Computed values

Q: What does revTPSS give for L12 FePd3 (Pm-3m)?
A: The density of states within about 0.4 eV of the Fermi level is 0.929 states/eV per atom, the spin polarisation near the Fermi level is -46.29 % and the largest spin moment on one atom is 3.305 μB.
Experimentally, FePd3 (Pm-3m) has an ordered moment of 3 μB (for Fe, atomically ordered, neutron diffraction).

Q: What does PBEsol give for the (100) surface of CaCo2BP (I4mm) (7.2 Å film)?
A: The surface energy is 2.02 J/m².

Task: estimate the PET-OMat-S (machine-learned potential) result for the point defect Al_In in trigonal lanthanum rhodium indium silicide (La₃RhIn₃Si₂) (P31m) (1 in every 9 substituted).
Answer: substitution energy -0.11 eV

Q: What does r2SCAN give for a (010)-oriented surface of orthorhombic IrRh₂In₃ intermetallic (Cmmm) (film thickness 13.1 Å)?
A: The density of states within about 0.2 eV of the Fermi level is 0.498 states/eV per atom.

Task: estimate the r2SCAN result for LaIrGe2 (Cmcm).
Answer: volume 20.9 Å³ per atom

Q: What does HSE03 give for a (101̄0)-oriented surface of hcp barium (film thickness 15.0 Å)?
A: The work function is 2.37 eV.
Experiment gives Ba (bcc, Im-3m) a work function of 2.52 eV.

Q: What does r²SCAN-L give for monoclinic PdPt₃P₂Te₆ (C2/m) (remark: doubtful: it includes the strain energy of another functional's geometry)?
A: The formation energy is -0.25 eV per atom.

Q: What does PET-OMat-S (machine-learned potential) give for monoclinic Co₂Pt₄Ni₃ intermetallic (C2/m)?
A: The shear modulus (Hill average) is 88.94 GPa, the Young's modulus (Hill average) is 231.4 GPa, the highest zone-centre vibration of the computed cell is 233.8 cm⁻¹, the Poisson's ratio (Hill average) is 0.301, the longitudinal speed of sound in a polycrystal is 4.543 km/s and the transverse speed of sound in a polycrystal is 2.426 km/s.